Formula	Space group	Case	Theory	Remark	Result
intermetallic Ba$_6$Pt$_2$Au	P$\bar{3}$1m, no. 162	Sr at the Ba position (Sr$_{\mathrm{Ba}}$), 1 in every 18 substituted	DFT (r2SCAN)	-	a-axis length 8.014 angstrom; c-axis length 7.641 angstrom; doped-site bond distance d$_{avg}$, averaged over the 3 nearest neighbours 3.103 angstrom; atomic volume change ΔΩ/Ω$_0$ -0.924 %
Y7Pd2S2	Imm2	-	PET-OMat-S (machine-learned potential)	-	bulk elastic modulus 59 GPa
V$_2$CSn MAX phase(11$\bar{2}$0) slab	-	film thickness 7.7 Å	rev-vdW-DF2	doubtful: it includes the strain energy of another functional's geometry	γ$_{surf}$ 2.12 J m-2
thallium indium titanium fluoride (TlInTiF$_6$)	Cm, no. 8	(010) surface, film thickness 9.1 Å	DFT (PBEsol)	-	γ$_{surf}$ 0.10 J m-2
Ni2Cu2Al3	R3m	(11-20) surface, 5.4 Å film	r2SCAN+rVV10	doubtful: it includes the strain energy of another functional's geometry	γ$_{surf}$ 1.71 J m-2
KNaNb2O6	Pm	-	DFT (r2SCAN)	-	a-axis length 4.049 angstrom; cell length b 3.941 angstrom; c-axis length 7.980 angstrom
Ge$_2$Si$_5$C$_5$	P3m1, no. 156	Ga at the Si position (Ga$_{\mathrm{Si}}$) (site 3 of 5), 1 in every 20 substituted	hybrid DFT (HSE06)	-	energy of substitution -0.17 eV
MoCr	Cmmm	-	hybrid DFT (HSE06)	-	D(E) averaged from about 0.2 eV below to about 0.2 eV above E$_F$ 0.451 states/eV per atom; average Fermi velocity 8.333 10⁵ m/s